First-principles data

Within r2SCAN molecular dynamics, the recoil ejection of Cl from the surface of clean Si(100)-p(2×2) buckled-dimer surface after addition of 3.4 HCl per nm² (kick along the outward normal to the Cl atom, which has 1 Cl-Si bond to the surface and is outermost, 1.18 nm² cell at 0 K) (remark: this method missed its lab check on differences between elements' cohesive energies; from the kinematics of one elastic head-on hit from behind, so not a sputtering threshold) is found to have a lowest helium ion kinetic energy that can impart the threshold recoil of 13.6 eV, a lowest neon ion kinetic energy that can impart the threshold recoil of 5.38 eV, a lowest argon ion kinetic energy that can impart the threshold recoil of 4.99 eV, a lowest krypton ion kinetic energy that can impart the threshold recoil of 5.95 eV, a lowest xenon ion kinetic energy that can impart the threshold recoil of 7.43 eV and a critical electron-beam energy for recoil ejection of 74.9 keV.
The recoil ejection of F from the surface of initially bare α-quartz SiO2(0001), closed by siloxane bridges, then modified (added HF: 0.7 per nm²) (kick along the outward normal to the F atom, which has 1 F-Si bond to the surface and is outermost, 1.44 nm² cell at 0 K) was studied in r2SCAN molecular dynamics (remark: not checked against measurements; from the kinematics of one elastic head-on hit from behind, so not a sputtering threshold), where its lowest helium ion kinetic energy that can impart the threshold recoil equals 14.1 eV, its lowest neon ion kinetic energy that can impart the threshold recoil equals 8.14 eV, its lowest argon ion kinetic energy that can impart the threshold recoil equals 9.31 eV, its lowest krypton ion kinetic energy that can impart the threshold recoil equals 13.5 eV, its lowest xenon ion kinetic energy that can impart the threshold recoil equals 18.4 eV and its critical electron-beam energy for recoil ejection equals 66.1 keV.
The recoil ejection of N from the surface of (100) face of TiN with no adsorbed species (kick 50° from the outward normal at a random open azimuth to the N atom, which has 5 N-Ti bonds to the surface and is outermost, 0.71 nm² cell at 0 K) was studied in r2SCAN molecular dynamics (remark: not checked against measurements; it probably has to squeeze past another atom; from the kinematics of one elastic head-on hit from behind, so not a sputtering threshold), where its lowest helium ion kinetic energy that can impart the threshold recoil equals 17.3 eV, its lowest neon ion kinetic energy that can impart the threshold recoil equals 12.4 eV, its lowest argon ion kinetic energy that can impart the threshold recoil equals 15.6 eV, its lowest krypton ion kinetic energy that can impart the threshold recoil equals 24.4 eV, its lowest xenon ion kinetic energy that can impart the threshold recoil equals 34.3 eV and its critical electron-beam energy for recoil ejection equals 71.3 keV.
Within r2SCAN molecular dynamics, the recoil ejection of H from the surface of β-Si3N4(0001) covered with NH2 (6.0 nm⁻²) and NH (6.0 nm⁻²) (kick along the outward normal to the H atom, which has 1 H-N bond to the surface and is outermost, 1.50 nm² cell at 0 K) (remark: not checked against measurements; from the kinematics of one elastic head-on hit from behind, so not a sputtering threshold) is found to have a lowest helium ion kinetic energy that can impart the threshold recoil of 7.97 eV, a lowest neon ion kinetic energy that can impart the threshold recoil of 28.3 eV, a lowest argon ion kinetic energy that can impart the threshold recoil of 53.4 eV, a lowest krypton ion kinetic energy that can impart the threshold recoil of 109 eV, a lowest xenon ion kinetic energy that can impart the threshold recoil of 169 eV and a critical electron-beam energy for recoil ejection of 2.35 keV.